Calculated properties

La6SnO12 (P-1)
functional: r2SCAN
elastic constant (C11): 190 GPa
elastic constant (C12): 98.2 GPa
elastic constant (C13): 87.3 GPa
elastic constant (C22): 194 GPa
elastic constant (C23): 92.6 GPa
elastic constant (C33): 209 GPa